formula  space group  system  theory  remark  result
C17H15AsO4  P1  -  rVV10  doubtful: the cell isn't fully relaxed  directional harmonic mean hole mass ⟨1/mh*⟩⁻¹ 3.688 m_e
double perovskite barium yttrium niobate  -  +1% strain along [111], no Poisson relaxation  GLLB-SC  doubtful  directional harmonic mean hole mass ⟨1/mh*⟩⁻¹ 1.660 m_e
Cd3Be2Se5  Imm2  -  PBEsol  -  directional harmonic mean hole mass ⟨1/mh*⟩⁻¹ 0.281 m_e
delafossite copper indium oxide  -  +2.25% shear deformation between [0001] and [11-20]  PBEsol+D3  doubtful: the gap is so narrow that the bands may be inverted  directional harmonic mean hole mass ⟨1/mh*⟩⁻¹ 3.261 m_e
ZnGeF6  P-31c  -  GLLB-SC  doubtful  directional harmonic mean hole mass ⟨1/mh*⟩⁻¹ 3.596 m_e
Hg2Zn4S3Se3  P3m1  -  TASK  -  directional harmonic mean hole mass ⟨1/mh*⟩⁻¹ 0.411 m_e
NaClF  I4/mmm  +1.6% biaxial strain in the (110) plane  PBEsol+D3(BJ)  -  directional harmonic mean hole mass ⟨1/mh*⟩⁻¹ 1.790 m_e
Mg2PbCl6  P-31m  (0001) biaxial strain, ε = +1.5%  HSE06  doubtful  directional harmonic mean hole mass ⟨1/mh*⟩⁻¹ 0.972 m_e
Li5PO  P4/mmm  -  PBEsol+D3(BJ)  -  directional harmonic mean hole mass ⟨1/mh*⟩⁻¹ 0.365 m_e
Os2Sb2TeS  P-1  -3.6% uniaxial strain along [010], other dimensions held  PBEsol  -  directional harmonic mean hole mass ⟨1/mh*⟩⁻¹ 0.645 m_e; elastic strain energy 22.18 meV per atom; uniaxial stress (+ tensile, − compressive) -9.999 GPa
C6H6N2OSe2  P21  -  revTPSS  doubtful  directional harmonic mean hole mass ⟨1/mh*⟩⁻¹ 2.582 m_e
C20H20S2  P-1  external pressure of 2 GPa  rVV10  doubtful  directional harmonic mean hole mass ⟨1/mh*⟩⁻¹ 2.086 m_e
BaSrMgS2I2  Cmmm  -  MVS  doubtful  directional harmonic mean hole mass ⟨1/mh*⟩⁻¹ 0.827 m_e
YCuS2  P3m1  -  OFR2  -  directional harmonic mean hole mass ⟨1/mh*⟩⁻¹ 0.616 m_e
MgHgZnTe3  Imm2  +3.6% shear deformation between [010] and [001]  r2SCAN  -  directional harmonic mean hole mass ⟨1/mh*⟩⁻¹ 0.249 m_e; elastic strain energy 2.850 meV per atom; stress in shear 0.782 GPa
SrS3 (strontium trisulfide)  Aea2  -  LDA  -  directional harmonic mean hole mass ⟨1/mh*⟩⁻¹ 0.594 m_e
C22Br14  C2/m  -  rVV10  doubtful  directional harmonic mean hole mass ⟨1/mh*⟩⁻¹ 2.973 m_e
Lu6TeO12  R-3  on the lattice of Bi6TeO12  HLE16  -  directional harmonic mean hole mass ⟨1/mh*⟩⁻¹ 4.229 m_e
C18H10Cl2O2S2  P-1  -3.6% strain along [100], no Poisson relaxation  rVV10  doubtful  directional harmonic mean hole mass ⟨1/mh*⟩⁻¹ 6.271 m_e
La4Ti3O12  R-3  +3.6% shear deformation between [11-20] and [1-100]  PBEsol  -  directional harmonic mean hole mass ⟨1/mh*⟩⁻¹ 1.213 m_e; elastic strain energy 4.457 meV per atom; stress in shear 3.293 GPa
Cu4P3Se4  P-1  -  PBEsol  -  directional harmonic mean hole mass ⟨1/mh*⟩⁻¹ 0.865 m_e
SrO2 (strontium dioxide)  C2/c  -  HSE06  doubtful: the differences between the cells may be largely numerical noise or rounding  directional harmonic mean hole mass ⟨1/mh*⟩⁻¹ 1.610 m_e
C16H4Cl4N4  P-1  +0.5% biaxial strain in the (010) plane  r²SCAN+D3(BJ)-ATM  doubtful  directional harmonic mean hole mass ⟨1/mh*⟩⁻¹ 1.273 m_e
NiTe2O6F2  P-3  -  r²SCAN+rVV10  doubtful  directional harmonic mean hole mass ⟨1/mh*⟩⁻¹ 3.679 m_e